Simulation summary

Crystal	System	Method	Remark	Result
initially clean Nb(110) after adsorption of 1.1 N atoms per nm²	surface unit cell of 0.92 nm²	r²SCAN+rVV10	-	⟨q_Bader⟩ before modification, surface Nb sites taking up 1 added N -0.06 e; Q_Bader (mean, after modification) of surface Nb bonded to 1 added N 0.35 e; initial mean bond distance to back-bonded Nb neighbours, intact bonds, for surface Nb that takes up 1 added N 2.829 angstrom; mean Nb–Nb back-bond length after modification, intact back bonds of surface Nb bonded to 1 added N 2.886 angstrom
initially bare amorphous InGaZnO4, after replacing 7.7 O per nm² by S	1.16 nm² cell	r²SCAN+rVV10	a rebuilt layer, which a real surface needn't reach; one patch of a glass that a learned potential made; the slab may be too thin	⟨q_Bader⟩ before modification, surface Ga sites taking up 1 added S 1.91 e; Q_Bader (mean, after modification) of surface Ga bonded to 1 added S 1.77 e; average initial length of the Ga–O back bonds left unbroken by the modification, for surface Ga atoms that bond to 1 added S 1.868 angstrom; post-modification average Ga–O back-bond distance (unbroken bonds) at surface Ga sites with 1 added S 1.885 angstrom